Cd1 Cu1 In1 Mn1 (P4mm) | DFT-r2SCAN | density of electronic states g(E) within roughly 0.4 eV on either side of the Fermi level: 0.396 states/eV per atom | spin polarization P close to the Fermi level: -41.25 % | maximum atom-resolved spin moment: 3.597 μB
Ag1 Al1 Cu1 Pt1 (P4/mmm), superlattice period 2 + 2 | DFT-r2SCAN (remark: doubtful: the k-mesh, or the interpolation on it, may be too coarse) | density of electronic states g(E) within roughly 0.4 eV on either side of the Fermi level: 0.256 states/eV per atom
Nb1 P1 S2 Sb1 Ta1 (Cm), superlattice period 1 + 1 | MS2 (remark: doubtful: the average over energy may be far from the value at the Fermi level itself, and can even change the other way) | density of electronic states g(E) within roughly 0.4 eV on either side of the Fermi level: 0.377 states/eV per atom
Co2 O2 Se1 Te1 Zn2 (P3m1), superlattice period 1 + 1 | LDA+U (remark: doubtful: the average over energy may be far from the value at the Fermi level itself, and can even change the other way) | density of electronic states g(E) within roughly 0.4 eV on either side of the Fermi level: 0.317 states/eV per atom